When Cu6P12SSi6Sn4 (space group #217) is calculated with HSE, the calculated least direct gap is 1.28 eV. We ran r²SCAN+rVV10 on AuNb7S16 (space group #13) and found that its volume is 20 Å³/atom. We ran BEEF-vdW on Cd3Pt5 (space group #123) and found that its calculated band gap is 0.0 eV. We ran r²SCAN+rVV10 on the (010) surface of CuInZrSe3 (space group Cmcm) and found that its ionization potential is 4.5 eV. When CO2Sc3 (space group #70) is calculated with r²SCAN, the surface energy of the lowest termination of the easiest face is 1.35 J/m². We ran r²SCAN on Sc2W3O12 (space group Ia-3d) and found that its density is 4.83 g/cm³, its energy above competing phases is 55 meV/atom and its cohesive energy is 6.62 eV/atom. As measured, Sc2W3O12 (Pbcn) has a density of 4.49 g/cm³. We ran r²SCAN on As24Ge16MnP7SbZn15 (space group #1) and found that its magnetic moment is 0.0 μB/atom. When an α-quartz-type gallium arsenate(01-12) slab is calculated with HSE06, with the vacuum from r²SCAN+rVV10, the ionisation energy by HSE06 is 10.00 eV and the electron affinity by HSE06 at the most stable face is 4.57 eV. We ran r²SCAN+rVV10 on pyrite-type CdSe2 and found that its bulk modulus is 60 GPa. When a La2NNi(010) slab (space group #63) is calculated with r²SCAN, the adsorption energy of whole CH4 in r2SCAN is -0.10 eV. We ran HSE on CaHf(CN2)3 (space group R3c) and found that its magnetic moment is 0.0 μB/atom. When Al4Ga2Mg2O11 (space group #12) is calculated with r²SCAN, the shear modulus is 111 GPa and the Young's modulus is 282 GPa. We ran r²SCAN on a Te20Zr19(102) slab (space group #6) and found that its surface energy is 1.0 J/m2. When La4Pd6O19 (space group I23) is calculated with r²SCAN, the largest atomic moment is 0.12 μB, the magnetisation is 0.06 T, the size of the spin polarisation at Fermi level is 96 % and the lead of parallel spins over the best other order is 13 meV per magnetic atom. When an IrSe3Si(0001) slab (space group #148) is calculated with r²SCAN+rVV10, the ionization potential is 5.4 eV. We ran r²SCAN on Co2MoZn (space group #225) (elements: metals) and found that its energy of the cheapest swap of two unlike atoms is 0.68 eV.